{"formula": "MgRuPtAl", "sg": "F-43m", "xc": "DFT-r2SCAN", "states at the Fermi level [per eV per atom]": 0.29}
{"formula": "ZrRu4Zn2Ge", "sg": "P4/mmm", "xc": "DFT-r2SCAN", "states at the Fermi level [per eV per atom]": 0.71}